Calculated properties

When mobile electrons in CuGaI₄ (space group I-4) is calculated with r²SCAN+SOC, the Seebeck coefficient α for a doping density of 1e+18/cm³ at 600 K is -656 μV/K, the Seebeck coefficient α for a doping density of 1e+19/cm³ at 600 K is -459 μV/K, the Seebeck coefficient α for a doping density of 1e+20/cm³ at 600 K is -271 μV/K and the Seebeck coefficient α for a doping density of 1e+21/cm³ at 600 K is -113 μV/K.

When Ba₄Mn₃O₇(BO₃) (space group Amm2) is calculated with r²SCAN+U, the one-dimensional rms displacement of Ba atoms at 298 K is 0.075 Å, the one-dimensional rms displacement of Mn atoms at 298 K is 0.062 Å, the one-dimensional rms displacement of B atoms at 298 K is 0.104 Å and the one-dimensional rms displacement of O atoms at 298 K is 0.111 Å.